| Formula | Symmetry | Case | Theory | Remark | Result |
|---|---|---|---|---|---|
| TiTa | P4/nmm | - | DFT-PBEsol | - | ΔE_f 0.07 eV/atom |
| Ru2CoCu | P-6m2 | (11-20) surface, 6.5 Å film | DFT-HSE06 | - | density of states N(E) averaged over approximately E_F ± 0.2 eV 0.440 states/eV per atom; spin polarization P close to the Fermi level -20.40 %; largest single-site spin moment (m_max) 2.276 Bohr magnetons |
| ordered Sb2S0.5Te2.5 | Cm | sheet, 3 layers | HSE06+D3 | doubtful | CBM depth below vacuum 4.12 eV |
| In2Ag2Au7 | C2/m | (110) face, 6.2 Å film | DFT-PBEsol | doubtful: the cells may differ in a second way, such as a distortion that only some of them made, so their differences needn't come from the stated change | electron work function 4.65 eV |
| SnZnYb | P63mc | - | DFT-PBEsol | doubtful | density of states N(E) averaged over approximately E_F ± 0.2 eV 2.052 states/eV per atom |
| B2NP | Pmn21 | (100) face, 12.9 Å film | HISS | - | ionization potential 5.64 eV |
| BiSb3S6 | P21/m | - | r2SCAN+SOC | doubtful: it includes the strain energy of another functional's geometry | ΔE_f -0.29 eV/atom |
| GaPdZr2 | P4/mmm | (110) face, 4.3 Å film | PET-OMat-S (machine-learned potential) | - | surface energy σ 1.33 J/m^2 |
| GaZn7Pd4La | P1 | middle pair | DFT-PBEsol | - | density of states N(E) averaged over approximately E_F ± 0.4 eV 0.460 states/eV per atom; E_int of the pair (< 0 for attraction) 0.006 eV |
| ilmenite-type ZnSiO3 | R-3 | Co substituting for Si, 1 in 14 | LDA+U | doubtful: the result may owe much to the strain of another method's geometry | M_tot per cell 5 Bohr magnetons; largest single-site spin moment (m_max) 3.303 Bohr magnetons |
| Al3Cu | I4/mmm | gallium substituting for aluminum (site 1 of 2), 1 in 24 | DFT-HSE06 | - | density of states N(E) averaged over approximately E_F ± 0.4 eV 0.316 states/eV per atom |
| Ni2Pt3Fe5 | P4/mmm | - | PBEsol+DMFT | - | max. long-lived d moment (PM state) 2.439 Bohr magnetons; maximum equal-time d-shell moment 2.719 Bohr magnetons |